Calculated properties

- amorphous mixed oxide of indium, gallium and zinc in the atomic proportions 5:1:6, O atom (neighbours Ga at 1.91 Å (which has 3 O), Zn at 1.96 Å (4 O), Zn at 2.02 Å (4 O), Zn at 2.05 Å (4 O); 2.48 Å from the defect) at an O vacancy (charge 0; the missing O was bonded to 1 In, 1 Ga and 2 Zn; nearest metals Ga at 1.5 Å, In at 2.0 Å, Zn at 2.1 Å, Zn at 2.8 Å and Zn at 2.9 Å): r²SCAN with half a core hole (remark: such values missed their lab check; a learned potential made the glass) shift in the O K-edge absorption threshold with respect to the same atom without the defect 0.09 eV, O K-edge XANES centroid shift (same atom, with defect minus without) 0.16 eV
- single Cu impurity atom in fluorosilicate glass (FSG) (SiOF) with 7% F, charge q = +1, average of all cells: DFT (r2SCAN) (remark: the glass is a bond-switching model) Bader charge of copper (Cu) at the saddle point of the diffusion hop 0.76 e, net spin moment at the migration saddle point 0 Bohr magnetons, minimum Cu–neighbour separation at the saddle point of the migration path 1.99 Å, transition-state strain energy of the glass matrix for migration 0.57 eV
- Ga-doped wurtzite Al0.67Sc0.33N with Ga on 16.7% of cation sites, (0001)-oriented film at +3% epitaxial strain, biaxial, one Al24Sc16Ga8N48 special quasirandom structure, uniform switching through the hexagonal layered (h-BN-type) phase: DFT-PBEsol (remark: the same calculation in r2SCAN+rVV10 missed its lab check; real films switch at far lower fields) intrinsic coercive field from the maximum slope of the switching path, forward 9.9 MV/cm, intrinsic switching field from the maximum slope of the energy path, backward 9.7 MV/cm
- amorphous In-Ga-Zn oxide (In:Ga:Zn = 1:4:1), Ga atom (neighbours O at 1.83, 1.85, 1.85 and 1.86 Å; nearest metal Ga at 3.12 Å; 4.41 Å from the defect) at an O vacancy (charge +1; the missing O was bonded to 1 In and 2 Ga; nearest metals Ga at 1.7 Å, Ga at 2.2 Å, In at 2.5 Å, Ga at 3.1 Å and Ga at 3.4 Å): HSE06 on r²SCAN geometries (remark: a learned potential made the glass; this form is never the stable one in HSE06) s-channel spin population in the atom's projector augmented-wave sphere 0.003 electrons, p contribution to the atom's net spin in its projector augmented-wave (PAW) sphere 0.004 electrons, nd↑ − nd↓ in the atom's PAW sphere 0.001 electrons
- BuOH adsorbed on amorphous HfO2 with 6.7 OH per nm², adsorbed as the whole molecule, 0.84 per square nanometre: r²SCAN+rVV10 (remark: one small patch, and a learned potential made the glass) shortest adsorbate–surface O–Hf distance 2.26 Å, shortest O-H···O hydrogen bond length, from the adsorbate's H to the acceptor 1.67 Å, largest Δd(O-H) on adsorption 0.043 Å
- beta-Ga2O3 (C2/m), arsenic-on-oxygen substitution (As_O), at the O site with 3 Ga neighbors (average distance 1.87 Å), spin moment 0 μB in the +1 charge state and 1 μB in the 0 charge state, with the 0 charge state in a metastable structure: DFT (r2SCAN) (remark: one charge is never the lowest (negative U); from an extrapolated curve; such barriers missed their lab check, and real ones can be far lower) classical electron capture barrier at charge +1 from the configuration coordinate diagram 0.28 eV, electron capture barrier from Marcus theory (initial charge state +1) 0.23 eV
- the reaction (Cp)* → cyclo[CCHCHCHCH]* + H* on Al-terminated θ-CuAl2(001): optB88-vdW//rev-vdW-DF2 (remark: the same calculation in rev-vdW-DF2 missed its lab check; a much lower path may exist) activation barrier relative to the adsorbed reactant 1.34 eV
- phosphosilicate glass with one P to eight Si (modelled as Si32P4O74), reaction P-O + HF → P-F + H-O of one molecule with one P-O bond, at the bond with the lowest transition state found: r²SCAN+rVV10 (remark: barely checked against measurements; the glass is a bond-switching model; probably about 0.2 eV too low, to judge by coupled cluster on molecules; a higher saddle may lie on the way; the molecule is no longer intact at the start; the H passes by way of another atom) activation energy Ea from the lowest-energy pre-reaction state at the bond 0.76 eV
- GaAs (P63mc), 1/3[2-1-10](0001) slip, cut between bilayers, i.e. shuffle set: LDA on r²SCAN geometries (remark: not checked against measurements) unstable stacking fault energy γ_usf with relaxation only normal to the slip plane 1230 mJ/m²
- precursor complex in the gas-phase ligand metathesis of Zn(CH3)2 with SiH3N(CH3)2 yielding Zn(N(CH3)2)(CH3) and SiH3CH3, singlet state: ωB97X-D3(BJ) entropy change from the isolated reactants at 298 K and 1 bar -159.3 J/(mol K), Σq_Hirshfeld (atoms of reactant 1) -0.13 e
- clean Si(001)-2×1 at an in-plane strain of +3.0%, reaction BH3(g) → BH2* + H* (dissociative adsorption) at the two atoms of one dimer (bare Si and bare Si), 2.51 nm² slab cell: r²SCAN+rVV10 (remark: not checked against measurements) pre-reaction adsorption energy, negative when bound -2.27 eV, product energy referenced to the separated reactants -2.22 eV
- CoSi2(111) (bare, Si-Co-Si termination), I atom (bonded to H, and to Co of the surface) of intact adsorbed HI, adsorption density 0.91 nm⁻²: RPBE ΔSCF on r²SCAN+rVV10 geometries (remark: not checked against measurements; at best metastable, as a reacted form is lower) ΔBE(I 3d5/2) vs. I bonded to H in HI(g) (adsorbate-free surface work function Φ added) -1.73 eV
- Cu-doped Σ19 (116)[1-10] symmetric tilt grain boundary of bcc Mo, dopant on Mo site, 3.27 dopant atoms/nm²: r²SCAN + Landauer transport (remark: this method missed its lab check on pure metals' clean boundaries; may not be converged) impurity-induced excess boundary resistance (resistance × area) -0.112 fΩ m², area-normalized resistance 0.739 fΩ m², average electron reflection coefficient 47.8 %, Landauer conductance per unit cross-sectional area 0.6462 ×10¹⁵ S/m²
- CCCCC* → CCC* + C2* on Si-terminated PtSi(011) (b < a < c): harmonic transition-state theory on r²SCAN+rVV10//rev-vdW-DF2 (remark: the same calculation in rev-vdW-DF2 missed its lab check on barriers; the surface itself rearranges; a much lower path may exist) log10 kb (s⁻¹ per site, unit coverages) at 300 °C -0.8
- an O vacancy near the interface of amorphous HfO2 on amorphous In2O3, 6.5 Å into the amorphous In2O3 from interface 1, total charge 0, reaction: the O vacancy + H2 → 2 H on its cations: r²SCAN + transition-state theory with a kT/h prefactor (remark: one path at one site in one model; more than one step, with one saddle converged; not checked against measurements) log10 of the ZPE-corrected reverse rate constant in s⁻¹ at 125 °C 5.1, log10 of the ZPE-corrected reverse rate constant in s⁻¹ at 400 °C 8.6
- HF2⁻-mediated Si–N bond scission in the SiCN model cluster Si(NH2)3-NHCH3 in water, extra explicit waters: 3, etchant: 1 M, mechanism: associative: LC-ωPBE-D3(BJ)/SMD//B3LYP-D4 (remark: this method missed its lab check; ωB97M-V's Si-N barriers are far below those from measured etch rates) Gibbs free energy barrier at 25 °C (largest rise from the reactants or any preceding minimum) 30.8 kJ/mol, log10 of the pseudo-first-order Eyring rate constant per bond in s⁻¹ at 25 °C and 1 mol/L etchant 7.4
- Li/Nb co-substituted GaN in the layered hexagonal phase, kept flat, with cation-site fractions of 12.5% and 12.5%, respectively, zero external stress, random alloy modelled by one Ga36Li6Nb6N48 SQS: DFT (r2SCAN) (remark: not checked against measurements) a-axis lattice constant 3.351 Å, lattice parameter c 4.685 Å
- F-43m InP containing 6.1×10²⁰ cm⁻³ of Si_In defects (3.12% of In sites), periodic neutral dopants, pristine r2SCAN+rVV10 cell: DFT (r2SCAN) (remark: the same calculation in HSE06 missed its lab check) spin-orbit correction to the optical effective mass m*_opt in a rigid-band model of the pristine host at equal electron density 1 %
- hcp/bcc Re(0001)/Mo(110) heterointerface, bottom layer named first, 15:14 surface-cell coincidence, residual strain ≤ 0.7%, close-packed rows at 11° to those of the preceding crystal: DFT (r2SCAN) (remark: an idealized interface) lower rhenium net Bader charge per unit area -2.3 e/nm², Bader charge per area on the upper Mo (positive = electron loss) 2.3 e/nm²
- a-Si3N4 with an areal density of 4.3 per nm² for NH2 and 4.3 per nm² for NH, reaction Ru(chd)(CO)3 → Ru(chd)(CO)2* + CO (Ru(chd)(CO)3 = tricarbonyl(1,3-cyclohexadiene)ruthenium) at a full inhibitor layer of acetylacetone (enol) (bound by Hacac + NH2* → C5H7O2* + NH3; 3.4 per nm²), less one molecule per cell,, supercell area 1.16 nm², p_gas = 10 Pa: transition-state theory on ωB97M-V//r²SCAN+rVV10 (remark: not checked against measurements; a lower path may exist; from a constrained structure, not a true saddle; its edge-sharing tetrahedra may be unusually reactive; one patch of a glass that a learned potential made; the slab has a lower form; with estimated vibrations) log10 of the site-normalised net rate (s⁻¹) at 150 °C, parallel reactions not considered -16.5, log10 of the site-normalised net rate (s⁻¹) at 250 °C, parallel reactions not considered -13.5, log10 of the site-normalised net rate (s⁻¹) at 350 °C, parallel reactions not considered -11.4
- sinoite (Si2N2O), pair made of a hydrogen interstitial defect and an oxygen-on-nitrogen antisite defect (H_i–O_N), charge -1, spin 1/2, about C1 symmetry, nucleus: O with 2 Si at 1.66 to 1.76 Å, 1.76 Å from the atom with the most spin: hybrid DFT (HSE06) (remark: this charge is never the stable one) principal component of A(¹⁷O) with the smallest absolute value -56.9 MHz, ¹⁷O A-tensor eigenvalue of intermediate magnitude -58.7 MHz, ¹⁷O A-tensor eigenvalue of largest magnitude -158 MHz, core-polarization contribution to the ¹⁷O isotropic hyperfine coupling constant 26.4 MHz
- HfF4(100) with a single extra HfF4 formula unit, reaction Hf* + F* + Hhfac(g) → Hf(hfac)* + HF(g) at the added Hf atom (originally bonded to 6 F), lateral cell area of 1.52 nm²: RPBE//r²SCAN+rVV10 (remark: not checked against measurements) reaction energy for uptake of the ligand 0.07 eV
- C at the coincidence interface of Mo(110) with Ti(0001), one solute atom per 1.05 nm², matched at 15:14 surface cells, rotated by 0.4°, Ti strained by 1.4% and -0.6%: DFT-PBEsol (remark: not checked against measurements; an idealized interface, with no sites tried inside the Ti; the partner has distorted) E_seg,min (from a bulk Mo interstitial site, negative if bound) -2.63 eV
- otherwise clean Si(001)-2×1, reaction Cl* + H* → HCl(g) (recombinative desorption) at neighbouring atoms of two dimers in one row (Si-Cl and C-H), 2.36 nm² cell: rev-vdW-DF2//r²SCAN+rVV10 (remark: not checked against measurements; a state with two lone dangling bonds may have a lower, spin-polarized form; other bonds change too; the surface rearranged as it relaxed) energy change of reaction, final state = separated products 2.48 eV, E_rxn, adsorbed final state, no desorption 2.19 eV, energy of desorption of the gaseous product 0.29 eV